DFT results

## GaAlF6 (space group R-3), temperature: 300
Boltzmann equation in r²SCAN results
avg. lattice thermal conductivity (LTC) at 300 K with the r2SCAN meta-GGA: 12.4 W/m·K
lowest principal lattice thermal conductivity at 300 K from the phonon Boltzmann equation with r2SCAN force constants: 10.96 W/m·K
anisotropy factor κ$_{lat}$(max)/κ$_{lat}$(min) at T = 300 K from the BTE with the r2SCAN meta-GGA: 1.40
average phonon linewidth-to-frequency ratio at 300 K from the Boltzmann transport equation with r2SCAN: 1.46 %
relative coherence contribution to the lattice thermal conductivity at 300 K (BTE, r2SCAN): 2.95 %

## ordered RbNaSnSbBr$_{0.5}$Cl$_{0.5}$ (space group No. 160)
r2SCAN results
calculated E$_{g}$ (direct): 1.35 eV